Calculated properties

According to transition-state theory on HSE06-D3(BJ)//r2SCAN+rVV10, the reaction OH* + toluidine → C7H8N* + H2O (toluidine = p-toluidine) on amorphous SiO₂ with 4.1×10¹⁴ OH/cm² (1.45 nm² surface unit cell, gas-phase pressure of 10 Pa) (remark: r2SCAN+rVV10 missed its lab check on sticking probabilities; one patch of a glass that a learned potential made; the slab has a lower form) has a log10 of the net rate per site in s⁻¹, ignoring competing reactions (150 °C) of -8.1, a log10 of the net rate per site in s⁻¹, ignoring competing reactions (250 °C) of -6.8, a log10 of the net rate per site in s⁻¹, ignoring competing reactions (350 °C) of -6.1 and a log10 of the net rate per site in s⁻¹, ignoring competing reactions (450 °C) of -5.5.